We ran HSE06 on r²SCAN geometries on an In atom (bonded to 5 O; 3.96 Å from the defect) at interstitial H (charge -1; as H on metal; nearest metals In at 1.8 Å, In at 1.9 Å, In at 2.6 Å, Zn at 3.2 Å and In at 3.6 Å) in amorphous InGaZnO4 (cooled at 270 K/ps) (remark: such values missed their lab check, which had only other elements; a learned potential made the glass; usually not the lowest form at this charge) and found that its ¹¹⁵In NMR quadrupolar coupling parameter C_Q is 245 MHz.